Simulation summary

crystal	space group	system	functional	remark	result
cubic CoSi (cobalt monosilicide)	P2<sub>1</sub>3	freestanding 0.62 nm (110) film, N = 12 layers, Si-terminated both sides, cleaved 0.58 Å above the next mixed Co/Si layer, H coverage 3.7 atoms/nm² (ordered, top face only), T = 300 K, current ∥ [1-10]	DFT (r2SCAN)	not checked against measurements; magnetic here, unlike the bulk, perhaps spuriously; functionals differ widely on its moments	ballistic conductance normalised to width 1.16 G₀/nm; ballistic Landauer conductance per cross-sectional area G/A 0.146 ×10¹⁵ S/m²; per-area ballistic conductance ratio (G/A)/(G/A)_bulk 2.21; ratio of electrical conductivity to that of the bulk for a common constant relaxation time 3.54; percentage of ballistic conductance carried by majority-spin electrons 100 %; ballistic conductance relative to the clean film along the same crystal direction 0.901
cubic TaN (tantalum mononitride)	Fm-3m	freestanding 1.91 nm (111) film, 15 atomic planes, both outermost planes Ta, [1-21] transport at 300 K	PBEsol on rescaled r2SCAN geometries	not checked against measurements	ballistic conductance per unit width at E − E<sub>F</sub> = -0.2 eV 21.3 G₀/nm; ballistic conductance per unit width at E − E<sub>F</sub> = -0.1 eV 21.8 G₀/nm; ballistic conductance per unit width at E − E<sub>F</sub> = +0.1 eV 23.9 G₀/nm; ballistic conductance per unit width at E − E<sub>F</sub> = +0.2 eV 24.0 G₀/nm
tetragonal CuAl<sub>2</sub> (copper dialuminide)	I4/mcm	freestanding 0.75 nm (101) film, 12 atomic planes, both sides ending in Al 0.34 Å above the adjacent Cu plane as cut, ordered F overlayer adsorbed on the upper side at 4.3 atoms nm⁻², current in the [1-1-1] direction at 300 K	RPBE on rescaled r2SCAN geometries	not checked against measurements	ballistic conductance per unit width at E − E<sub>F</sub> = -0.2 eV 5.01 G₀/nm; ballistic conductance per unit width at E − E<sub>F</sub> = -0.1 eV 5.29 G₀/nm; ballistic conductance per unit width at E − E<sub>F</sub> = +0.1 eV 4.96 G₀/nm; ballistic conductance per unit width at E − E<sub>F</sub> = +0.2 eV 4.31 G₀/nm
cubic PtAl<sub>2</sub> (platinum dialuminide)	Fm-3m	freestanding 0.49 nm (100) film, 3 atomic planes, both outermost planes Al, [011] transport at 300 K	RPBE on rescaled r2SCAN geometries	not checked against measurements	ballistic conductance per unit width at E − E<sub>F</sub> = -0.2 eV 4.90 G₀/nm; ballistic conductance per unit width at E − E<sub>F</sub> = -0.1 eV 4.91 G₀/nm; ballistic conductance per unit width at E − E<sub>F</sub> = +0.1 eV 4.72 G₀/nm; ballistic conductance per unit width at E − E<sub>F</sub> = +0.2 eV 4.60 G₀/nm
Pd2Al3	P-3m1	free-standing 0.21 nm thick (11-20) film, 1 atomic layer, 300 K, current along [0001]	PBEsol on rescaled r2SCAN geometries	not checked against measurements	ballistic conductance per unit width at E − E<sub>F</sub> = -0.2 eV 3.26 G₀/nm; ballistic conductance per unit width at E − E<sub>F</sub> = -0.1 eV 3.48 G₀/nm; ballistic conductance per unit width at E − E<sub>F</sub> = +0.1 eV 3.82 G₀/nm; ballistic conductance per unit width at E − E<sub>F</sub> = +0.2 eV 3.67 G₀/nm
orthorhombic ZrSi<sub>2</sub> (zirconium disilicide)	Cmcm	freestanding 1.19 nm (110) film, 20 atomic layers, symmetric Si termination, as-cut d<sub>12</sub> = 0.37 Å to the subsurface Si layer, T = 300 K, I ∥ [001]	PBEsol on rescaled r2SCAN geometries	not checked against measurements	ballistic conductance normalised to width 3.82 G₀/nm; ballistic Landauer conductance per cross-sectional area G/A 0.250 ×10¹⁵ S/m²; per-area ballistic conductance ratio (G/A)/(G/A)_bulk 0.663; ratio of electrical conductivity to that of the bulk for a common constant relaxation time 0.358
cubic ScAl	Pm-3m	freestanding 3.02 nm (111) film, 31 atomic planes, both outermost planes Al, [10-1] transport at 300 K	RPBE on rescaled r2SCAN geometries	not checked against measurements	ballistic conductance per unit width at E − E<sub>F</sub> = -0.2 eV 10.5 G₀/nm; ballistic conductance per unit width at E − E<sub>F</sub> = -0.1 eV 9.89 G₀/nm; ballistic conductance per unit width at E − E<sub>F</sub> = +0.1 eV 10.8 G₀/nm; ballistic conductance per unit width at E − E<sub>F</sub> = +0.2 eV 12.2 G₀/nm
hexagonal WC (tungsten carbide)	P-6m2	freestanding 0.71 nm (0001) film, conduction along [11-20] at 300 K, ordered array of 6.8 nitrogen adatoms per nm² on the upper face of 5 atomic layers ending in tungsten on both sides	DFT (r2SCAN)	not checked against measurements	ballistic conductance per unit width at E − E<sub>F</sub> = -0.2 eV 7.04 G₀/nm; ballistic conductance per unit width at E − E<sub>F</sub> = -0.1 eV 6.82 G₀/nm; ballistic conductance per unit width at E − E<sub>F</sub> = +0.1 eV 5.01 G₀/nm; ballistic conductance per unit width at E − E<sub>F</sub> = +0.2 eV 4.16 G₀/nm
orthorhombic IrSi (iridium monosilicide)	Pnma	freestanding 0.83 nm (101) film, 12-atomic-layer slab, both surfaces Ir-terminated, unrelaxed spacing of 0.21 Å to the subsurface Si layer, T = 300 K, transport along [010]	DFT (r2SCAN)	not checked against measurements; magnetic here, unlike the bulk, perhaps spuriously; functionals differ widely on its moments	ballistic conductance normalised to width 6.50 G₀/nm; ballistic Landauer conductance per cross-sectional area G/A 0.606 ×10¹⁵ S/m²; per-area ballistic conductance ratio (G/A)/(G/A)_bulk 0.890; ratio of electrical conductivity to that of the bulk for a common constant relaxation time 0.684; percentage of ballistic conductance carried by majority-spin electrons 57 %
cubic Rh (metallic rhodium)	Fm-3m	freestanding 3.08 nm (111) film, slab of 14 atomic layers, ordered O adlayer (8 atoms/nm²) on the top surface, 300 K, transport along [1-21]	RPBE on rescaled r2SCAN geometries	not checked against measurements	ballistic conductance normalised to width 61.3 G₀/nm; ballistic Landauer conductance per cross-sectional area G/A 1.53 ×10¹⁵ S/m²; per-area ballistic conductance ratio (G/A)/(G/A)_bulk 0.676; ratio of electrical conductivity to that of the bulk for a common constant relaxation time 0.510
cubic Al<sub>2</sub>Sc	Fd-3m	freestanding 0.36 nm (110) film, 3 atomic planes, both outermost planes Al, [1-10] transport at 300 K	PBEsol on rescaled r2SCAN geometries	not checked against measurements	ballistic conductance normalised to width 4.59 G₀/nm; ballistic Landauer conductance per cross-sectional area G/A 1.00 ×10¹⁵ S/m²; per-area ballistic conductance ratio (G/A)/(G/A)_bulk 1.84; ratio of electrical conductivity to that of the bulk for a common constant relaxation time 1.78; percentage of ballistic conductance carried by majority-spin electrons 49 %
hexagonal MoP (molybdenum phosphide)	P-6m2	freestanding 1.13 nm (11-20) film, slab of 7 atomic layers, ordered Cl adlayer (5.6 atoms/nm²) on the top surface, 300 K, transport along [1-100]	PBEsol on rescaled r2SCAN geometries	not checked against measurements; functionals differ widely on its moments; the adsorbed atoms are so close that they probably repel and overlap	ballistic conductance per unit width at E − E<sub>F</sub> = -0.2 eV 3.67 G₀/nm; ballistic conductance per unit width at E − E<sub>F</sub> = -0.1 eV 3.80 G₀/nm; ballistic conductance per unit width at E − E<sub>F</sub> = +0.1 eV 3.97 G₀/nm; ballistic conductance per unit width at E − E<sub>F</sub> = +0.2 eV 4.54 G₀/nm
tetragonal TaP (tantalum phosphide)	I4<sub>1</sub>md	freestanding 1.83 nm (100) film, 11-layer slab at 300 K, current in the [010] direction	PBEsol on rescaled r2SCAN geometries	not checked against measurements; functionals differ widely on its moments	ballistic conductance normalised to width 4.76 G₀/nm; ballistic Landauer conductance per cross-sectional area G/A 0.203 ×10¹⁵ S/m²; per-area ballistic conductance ratio (G/A)/(G/A)_bulk 3.98; ratio of electrical conductivity to that of the bulk for a common constant relaxation time 2.04
Al3Ti	I4/mmm	free-standing 1.83 nm thick (101) film, D022 structure, 21 atomic layers, both faces Al-terminated and cut 0.87 Å above the next Al layer, 300 K, current along [010]	DFT (r2SCAN)	not checked against measurements	ballistic conductance per unit width at E − E<sub>F</sub> = -0.2 eV 11.8 G₀/nm; ballistic conductance per unit width at E − E<sub>F</sub> = -0.1 eV 11.3 G₀/nm; ballistic conductance per unit width at E − E<sub>F</sub> = +0.1 eV 8.98 G₀/nm; ballistic conductance per unit width at E − E<sub>F</sub> = +0.2 eV 8.00 G₀/nm
NbP	I41md	free-standing 0.66 nm thick (112) film, 6 atomic layers, unlike faces with the top one Nb-terminated, with 3.4 Cl atoms/nm² adsorbed in an ordered layer on the top face, 300 K, current along [1-10]	PBEsol on rescaled r2SCAN geometries	not checked against measurements; functionals differ widely on its moments	ballistic conductance per unit width at E − E<sub>F</sub> = -0.2 eV 1.40 G₀/nm; ballistic conductance per unit width at E − E<sub>F</sub> = -0.1 eV 1.99 G₀/nm; ballistic conductance per unit width at E − E<sub>F</sub> = +0.1 eV 3.83 G₀/nm; ballistic conductance per unit width at E − E<sub>F</sub> = +0.2 eV 3.20 G₀/nm
cubic Au (gold)	Fm-3m	freestanding 0.71 nm (111) film, slab of 3 atomic layers, ordered N adlayer (6.8 atoms/nm²) on the top surface, 300 K, transport along [10-1]	DFT (r2SCAN)	not checked against measurements; the adsorbed layer is unstable against desorbing as molecules	ballistic conductance normalised to width 4.55 G₀/nm; ballistic Landauer conductance per cross-sectional area G/A 0.494 ×10¹⁵ S/m²; per-area ballistic conductance ratio (G/A)/(G/A)_bulk 0.547; ratio of electrical conductivity to that of the bulk for a common constant relaxation time 0.303; ballistic conductance relative to the clean film along the same crystal direction 0.511
Pt2Al3	P-3m1	free-standing 2.99 nm thick (10-10) film, 25 atomic layers, both faces Al-terminated, 300 K, current along [0001]	PBEsol + non-self-consistent spin-orbit coupling on rescaled r2SCAN geometries	not checked against measurements	ballistic conductance normalised to width 9.58 G₀/nm; ballistic Landauer conductance per cross-sectional area G/A 0.249 ×10¹⁵ S/m²; per-area ballistic conductance ratio (G/A)/(G/A)_bulk 0.817; ratio of electrical conductivity to that of the bulk for a common constant relaxation time 0.725
tetragonal W<sub>2</sub>N (ditungsten nitride)	I4<sub>1</sub>/amd	freestanding 0.38 nm (101) film, 6 layers of atoms, both sides ending in W and cut 0.94 Å out from the next N/W plane, temperature 300 K, conduction along [1-1-1]	PBEsol on rescaled r2SCAN geometries	not checked against measurements	ballistic conductance normalised to width 5.29 G₀/nm; ballistic Landauer conductance per cross-sectional area G/A 1.09 ×10¹⁵ S/m²; per-area ballistic conductance ratio (G/A)/(G/A)_bulk 1.30; ratio of electrical conductivity to that of the bulk for a common constant relaxation time 0.915
hexagonal TaSi<sub>2</sub> (tantalum disilicide)	P6<sub>2</sub>22	freestanding 0.22 nm (0001) film, 1 monolayer, 300 K, transport along [11-20]	DFT (r2SCAN)	not checked against measurements; the relaxation wasn't fully converged; magnetic here, unlike the bulk, perhaps spuriously; the density wasn't fully converged	ballistic conductance normalised to width 4.19 G₀/nm; ballistic Landauer conductance per cross-sectional area G/A 1.49 ×10¹⁵ S/m²; per-area ballistic conductance ratio (G/A)/(G/A)_bulk 3.98; ratio of electrical conductivity to that of the bulk for a common constant relaxation time 5.92; percentage of ballistic conductance carried by majority-spin electrons 30 %
tetragonal Ru<sub>2</sub>Al<sub>3</sub>	I4/mmm	freestanding 0.22 nm (110) film, 1 monolayer, 300 K, transport along [1-1-1]	RPBE on rescaled r2SCAN geometries	not checked against measurements	ballistic conductance per unit width at E − E<sub>F</sub> = -0.2 eV 2.63 G₀/nm; ballistic conductance per unit width at E − E<sub>F</sub> = -0.1 eV 2.55 G₀/nm; ballistic conductance per unit width at E − E<sub>F</sub> = +0.1 eV 2.24 G₀/nm; ballistic conductance per unit width at E − E<sub>F</sub> = +0.2 eV 2.09 G₀/nm
cubic OsSi (osmium monosilicide)	Pm-3m	freestanding 0.21 nm (110) film, 1 monolayer, 300 K, transport along [001]	RPBE on rescaled r2SCAN geometries	not checked against measurements	ballistic conductance normalised to width 4.45 G₀/nm; ballistic Landauer conductance per cross-sectional area G/A 1.64 ×10¹⁵ S/m²; per-area ballistic conductance ratio (G/A)/(G/A)_bulk 3.60; ratio of electrical conductivity to that of the bulk for a common constant relaxation time 1.84; percentage of ballistic conductance carried by majority-spin electrons 36 %
cubic W (tungsten)	Im-3m	freestanding 1.12 nm (110) film, slab of 5 atomic layers, ordered F adlayer (7 atoms/nm²) on the top surface, 300 K, transport along [1-1-1]	PBEsol + non-self-consistent spin-orbit coupling on rescaled r2SCAN geometries	not checked against measurements	ballistic conductance normalised to width 12.6 G₀/nm; ballistic Landauer conductance per cross-sectional area G/A 0.877 ×10¹⁵ S/m²; per-area ballistic conductance ratio (G/A)/(G/A)_bulk 1.01; ratio of electrical conductivity to that of the bulk for a common constant relaxation time 0.707; ballistic conductance relative to the clean film along the same crystal direction 0.782
hexagonal Os (osmium)	P6<sub>3</sub>/mmc	freestanding 1.08 nm (0001) film, slab of 5 atomic layers, ordered O adlayer (7.7 atoms/nm²) on the top surface, 300 K, transport along [11-20]	RPBE on rescaled r2SCAN geometries	not checked against measurements	ballistic conductance per unit width at E − E<sub>F</sub> = -0.2 eV 14.4 G₀/nm; ballistic conductance per unit width at E − E<sub>F</sub> = -0.1 eV 14.6 G₀/nm; ballistic conductance per unit width at E − E<sub>F</sub> = +0.1 eV 15.7 G₀/nm; ballistic conductance per unit width at E − E<sub>F</sub> = +0.2 eV 16.0 G₀/nm
Pt	Fm-3m	free-standing 1.13 nm thick (111) film, 5 atomic layers, with 7.5 H atoms/nm² adsorbed in an ordered layer on the top face, 300 K, current along [1-21]	PBEsol + non-self-consistent spin-orbit coupling	not checked against measurements	ballistic conductance normalised to width 20.6 G₀/nm; ballistic Landauer conductance per cross-sectional area G/A 1.41 ×10¹⁵ S/m²; per-area ballistic conductance ratio (G/A)/(G/A)_bulk 0.796; ratio of electrical conductivity to that of the bulk for a common constant relaxation time 0.634; ballistic conductance relative to the clean film along the same crystal direction 0.930
hexagonal Ti (titanium)	P6<sub>3</sub>/mmc	freestanding 2.32 nm (0001) film, 10-layer slab at 300 K, current in the [1-100] direction	RPBE on rescaled r2SCAN geometries	not checked against measurements; functionals differ widely on its moments	ballistic conductance normalised to width 18.1 G₀/nm; ballistic Landauer conductance per cross-sectional area G/A 0.598 ×10¹⁵ S/m²; per-area ballistic conductance ratio (G/A)/(G/A)_bulk 0.994; ratio of electrical conductivity to that of the bulk for a common constant relaxation time 0.847; percentage of ballistic conductance carried by majority-spin electrons 51 %
TaAs	I41md	free-standing 1.17 nm thick (001) film, 8 atomic layers, unlike faces with the top one Ta-terminated, with 8.4 N atoms/nm² adsorbed in an ordered layer on the top face, 300 K, current along the more conductive in-plane <100> axis	DFT (r2SCAN)	not checked against measurements	ballistic conductance per unit width at E − E<sub>F</sub> = -0.2 eV 6.70 G₀/nm; ballistic conductance per unit width at E − E<sub>F</sub> = -0.1 eV 7.01 G₀/nm; ballistic conductance per unit width at E − E<sub>F</sub> = +0.1 eV 4.07 G₀/nm; ballistic conductance per unit width at E − E<sub>F</sub> = +0.2 eV 3.31 G₀/nm
hexagonal Re (rhenium)	P6<sub>3</sub>/mmc	freestanding 0.42 nm (10-11) film, 4 atomic planes, top and bottom Re-terminated and truncated 0.35 Å above the next plane, [1-210] transport at 300 K	DFT (r2SCAN)	not checked against measurements	ballistic conductance normalised to width 6.53 G₀/nm; ballistic Landauer conductance per cross-sectional area G/A 1.20 ×10¹⁵ S/m²; per-area ballistic conductance ratio (G/A)/(G/A)_bulk 1.08; ratio of electrical conductivity to that of the bulk for a common constant relaxation time 0.778
Ni2Al3	P-3m1	free-standing 0.42 nm thick (10-10) film, 4 atomic layers, both faces Al-terminated, 300 K, current along [0001]	RPBE on rescaled r2SCAN geometries	not checked against measurements; very sensitive to the Fermi level	ballistic conductance per unit width at E − E<sub>F</sub> = -0.2 eV 1.49 G₀/nm; ballistic conductance per unit width at E − E<sub>F</sub> = -0.1 eV 0.584 G₀/nm; ballistic conductance per unit width at E − E<sub>F</sub> = +0.1 eV 1.36 G₀/nm; ballistic conductance per unit width at E − E<sub>F</sub> = +0.2 eV 1.60 G₀/nm
tetragonal Al<sub>3</sub>Hf	I4/mmm	freestanding 0.23 nm (112) film, D0₂₂ structure, 1 atomic layer, 300 K, current along [1-10]	DFT (r2SCAN)	not checked against measurements; the relaxation wasn't fully converged; magnetic here, unlike the bulk, perhaps spuriously; functionals differ widely on its moments	ballistic conductance normalised to width 1.66 G₀/nm; ballistic Landauer conductance per cross-sectional area G/A 0.546 ×10¹⁵ S/m²; per-area ballistic conductance ratio (G/A)/(G/A)_bulk 1.17; ratio of electrical conductivity to that of the bulk for a common constant relaxation time 0.518; percentage of ballistic conductance carried by majority-spin electrons 63 %
tetragonal Pt<sub>2</sub>Si (diplatinum silicide)	I4/mmm	freestanding 0.4 nm (001) film, 3 atomic planes, both outermost planes Si, [010] transport at 300 K	DFT (r2SCAN)	not checked against measurements	ballistic conductance normalised to width 1.59 G₀/nm; ballistic Landauer conductance per cross-sectional area G/A 0.310 ×10¹⁵ S/m²; per-area ballistic conductance ratio (G/A)/(G/A)_bulk 0.624; ratio of electrical conductivity to that of the bulk for a common constant relaxation time 0.480
cubic OsAl	Pm-3m	freestanding 0.42 nm (110) film, 2-layer slab at 300 K, current in the [001] direction	RPBE on rescaled r2SCAN geometries	not checked against measurements	ballistic conductance per unit width at E − E<sub>F</sub> = -0.2 eV 8.12 G₀/nm; ballistic conductance per unit width at E − E<sub>F</sub> = -0.1 eV 8.27 G₀/nm; ballistic conductance per unit width at E − E<sub>F</sub> = +0.1 eV 8.15 G₀/nm; ballistic conductance per unit width at E − E<sub>F</sub> = +0.2 eV 7.40 G₀/nm
orthorhombic Ru<sub>2</sub>Si	Pnma	freestanding 0.7 nm (100) film, 16-atomic-layer slab, both surfaces Ru-terminated, unrelaxed spacing of 0.18 Å to the subsurface Si layer, T = 300 K, transport along [010]	RPBE on rescaled r2SCAN geometries	not checked against measurements; functionals differ widely on its moments	ballistic conductance per unit width at E − E<sub>F</sub> = -0.2 eV 7.32 G₀/nm; ballistic conductance per unit width at E − E<sub>F</sub> = -0.1 eV 6.66 G₀/nm; ballistic conductance per unit width at E − E<sub>F</sub> = +0.1 eV 7.30 G₀/nm; ballistic conductance per unit width at E − E<sub>F</sub> = +0.2 eV 5.38 G₀/nm